Simulation summary

| Formula | Case | Functional | Remark | Ti-Br distance in the transition state (breaking bond) [Å] | Magnitude of the transition state's imaginary frequency (rigid slab) [cm-1] | Net Bader charge on the adsorbate in the transition state [e] | Zero-point correction to the forward barrier [eV] |
|---|---|---|---|---|---|---|---|
| decomposition of TiBr₄* to TiBr₃* + Br* over silicon-terminated C54 TiSi₂(111) with additional preadsorbed silicon (8.8 atoms/nm²) | supercell area of 1.36 nm² | rev-vdW-DF2 | - | 2.82 | 46 | -0.29 | -0.01 |
| elementary step Ti(HBr)(NH)Br* → Ti(NH)Br* + HBr* on TiN(100) with mixed N/Ti termination | - | rev-vdW-DF2 | freeing the products takes more than this barrier; a reactant or product has no intact minimum | 3.45 | 27 | -0.29 | 0.02 |